Simulation summary

Compound & Symmetry & System & Theory & Density of states within about 0.4 eV of the Fermi level [states/eV per atom] & Spin polarisation near the Fermi level [%] & Net spin moment of the cell [μB] & Largest spin moment on one atom [μB] \\
\hline
cubic MnAl (manganese aluminum) & Pm$\bar{3}$m & platinum dopant on a manganese site, 6.25% Pt & PBEsol & 0.936 & -74.33 & 26.57 & 1.935 \\
tetragonal Co$_3$Pd$_5$ intermetallic & P4/mmm & iridium dopant on a cobalt site (site 2 of 2), 16.7% Ir & r2SCAN & 0.845 & -50.26 & 15.07 & 2.288 \\